Calculated properties

Calculations on the (10-10) surface of Hf2Ni4ZnIn in P-3m1 (10.8 Å film) with DFT (PBEsol) yield a density of states N(E) averaged over approximately E$_{F}$ ± 0.2 eV of 0.572 states/eV per atom.
Calculations on the Mo$_{2}$WSi$_{6}$(010) surface in Fmmm, #69 (d$_{slab}$ = 7.8 Å) with hybrid DFT (HSE06) yield a density of states N(E) averaged over approximately E$_{F}$ ± 0.2 eV of 0.255 states/eV per atom.
With TM, we obtain for a (0001) film of Ti2VMo2 (about 14 Å thick (on the ordered crystal's own axes)) a density of states N(E) averaged over approximately E$_{F}$ ± 0.2 eV of 1.221 states/eV per atom.
Calculations on the AlPd$_{2}$(001) surface in Pnma, #62 (d$_{slab}$ = 15.6 Å) with DFT (PBEsol) yield a density of states N(E) averaged over approximately E$_{F}$ ± 0.2 eV of 0.419 states/eV per atom.
With hybrid DFT (HSE06), we obtain for the MoW$_{5}$Ta$_{6}$(010) surface in Immm, #71 (d$_{slab}$ = 6.8 Å) a density of states N(E) averaged over approximately E$_{F}$ ± 0.2 eV of 0.725 states/eV per atom.
With HISS, we obtain for the Sn$_{2}$Ni(010) surface in Pnma, #62 (d$_{slab}$ = 4.0 Å) (remark: doubtful) a density of states N(E) averaged over approximately E$_{F}$ ± 0.2 eV of 0.494 states/eV per atom.
Calculations on the 4H hexagonal elemental silver(10-11) surface (d$_{slab}$ = 11.4 Å) with DFT (r2SCAN) yield a density of states N(E) averaged over approximately E$_{F}$ ± 0.2 eV of 0.289 states/eV per atom.
With hybrid DFT (HSE06), we obtain for the CuSc$_{2}$Mg$_{2}$(110) surface in I4/mmm, #139 (d$_{slab}$ = 6.9 Å) a density of states N(E) averaged over approximately E$_{F}$ ± 0.2 eV of 0.732 states/eV per atom.
With HSE12, we obtain for AuYSi in P-62m, #189 a density of states N(E) averaged over approximately E$_{F}$ ± 0.2 eV of 0.112 states/eV per atom.
With DFT (r2SCAN), we obtain for a (101) film of HfTiSi (about 10 Å thick (on the ordered crystal's own axes)) a density of states N(E) averaged over approximately E$_{F}$ ± 0.2 eV of 1.058 states/eV per atom.
Calculations on the (001) surface of TaRh2 in I41/amd (17.9 Å film) with DFT (PBEsol) yield a density of states N(E) averaged over approximately E$_{F}$ ± 0.2 eV of 0.560 states/eV per atom.
Calculations on ordered Hf$_{0.4}$Zr$_{0.6}$N in I4/mmm, #139 with DFT (PBEsol) yield a density of states N(E) averaged over approximately E$_{F}$ ± 0.2 eV of 0.319 states/eV per atom, a polycrystalline shear modulus in the Voigt-Reuss-Hill approximation of 170.8 GPa, an E$_{VRH}$ of 424.7 GPa, an elastic modulus C$_{11}$ of 489.1 GPa, an elastic modulus C$_{12}$ of 229.6 GPa and an elastic modulus C$_{13}$ of 106.8 GPa.
Calculations on Hf2InN in R3m with hybrid DFT (HSE06) yield a density of states N(E) averaged over approximately E$_{F}$ ± 0.2 eV of 0.293 states/eV per atom and an avg. Fermi velocity v$_{F}$ of 6.069 10⁵ m/s.
Calculations on the (11-20) surface of Hf4AuZnN2 in P-6m2 (8.0 Å film) with hybrid DFT (HSE06) yield a density of states N(E) averaged over approximately E$_{F}$ ± 0.2 eV of 0.377 states/eV per atom.
With vdW-DF3-opt1, we obtain for the SnZn$_{2}$Ag$_{2}$(100) surface in P4/mbm, #127 (d$_{slab}$ = 7.8 Å) (remark: doubtful) a density of states N(E) averaged over approximately E$_{F}$ ± 0.2 eV of 0.327 states/eV per atom.
With DFT (r2SCAN), we obtain for the AgNi$_{2}$Si(110) surface in P4/mmm, #123 (d$_{slab}$ = 7.7 Å) a density of states N(E) averaged over approximately E$_{F}$ ± 0.2 eV of 0.431 states/eV per atom.
With hybrid DFT (HSE06), we obtain for the (110) surface of BaSrIn in F-43m (14.4 Å film) a density of states N(E) averaged over approximately E$_{F}$ ± 0.2 eV of 1.337 states/eV per atom.
Calculations on the Nb$_{2}$CSi(11-20) surface in P6$_{3}$/mmc, #194 (d$_{slab}$ = 8.0 Å) with rev-vdW-DF2 yield a density of states N(E) averaged over approximately E$_{F}$ ± 0.2 eV of 0.499 states/eV per atom.
Calculations on the Al$_{4}$Ni$_{3}$Rh(110) surface in P4/mmm, #123 (d$_{slab}$ = 4.1 Å) with DFT (PBEsol) (remark: doubtful) yield a density of states N(E) averaged over approximately E$_{F}$ ± 0.2 eV of 0.709 states/eV per atom.
Calculations on Al$_{5}$NiCo$_{2}$Ru$_{2}$ in R-3m, #166 with MS-B86bl yield a density of states N(E) averaged over approximately E$_{F}$ ± 0.2 eV of 0.189 states/eV per atom.
Calculations on a 2D sheet of MoTaS$_{4}$ in Pmma, #51 (1L) with rVV10 yield a density of states N(E) averaged over approximately E$_{F}$ ± 0.2 eV of 0.490 states/eV per atom.
Calculations on a 2D sheet of VMoS$_{3}$Se in Pm, #6 (1L) with rVV10 yield a density of states N(E) averaged over approximately E$_{F}$ ± 0.2 eV of 0.655 states/eV per atom.
Calculations on the (10-10) surface of TiCrAs in P-62m (22.7 Å film) with DFT (r2SCAN) (remark: doubtful) yield a density of states N(E) averaged over approximately E$_{F}$ ± 0.2 eV of 0.597 states/eV per atom, a spin polarization near the Fermi level of 27.94 % and a largest local magnetic moment (spin contribution) of 3.236 μB.
With DFT (r2SCAN), we obtain for NiPd$_{2}$Pt$_{2}$Fe$_{5}$ in P4mm, #99 a density of states N(E) averaged over approximately E$_{F}$ ± 0.2 eV of 0.653 states/eV per atom, a spin polarization near the Fermi level of -59.86 %, a polycrystalline shear modulus in the Voigt-Reuss-Hill approximation of 74.77 GPa, an E$_{VRH}$ of 198.8 GPa, an elastic modulus C$_{11}$ of 342.8 GPa and an elastic modulus C$_{12}$ of 82.33 GPa.